{"compound": "cubic AgBC4N4", "space_group": "P-43m", "system": "uniaxial strain ε = +2.25% along [111]", "method": "PET-MAD-S 1.6+D3(BJ) (machine-learned potential)", "mean atomic volume [A^3/atom]": 18.6}
{"compound": "monoclinic Mg2RhAlIn2", "space_group": "C2/m", "method": "PBEsol", "mean atomic volume [A^3/atom]": 19.3}